With r2SCAN on HSE06 geometries, we obtain for the Al-C pair (Al_{B}–C_{B}) in hexagonal boron nitride (at the measured lattice, charge 0, spin 1/2, about C1 symmetry, nucleus: Al with 4 N at 1.75 to 2.09 Å, part of the defect, 2.72 Å from the atom with the most spin) a ²⁷Al quadrupolar coupling constant of 17.1 MHz and a spin-up minus spin-down electron count in the atom's Voronoi cell of 0.023 electrons.